Nb6O [#12], C atom occupying an O lattice site (CO), 1/4 substitution / DFT-r2SCAN / a-axis lattice constant 4.904 Å / b-axis lattice constant 9.657 Å / c 4.904 Å / ⟨d⟩ from the doped site to its 6 NNs 2.184 Å / relative change in volume per atom 0.351 %
GaAl4P2As3 [#160], Cd atom occupying a Ga lattice site (CdGa), 1/4 substitution / DD-PBE0 / theoretical energy gap between occupied and unoccupied states 0.000 eV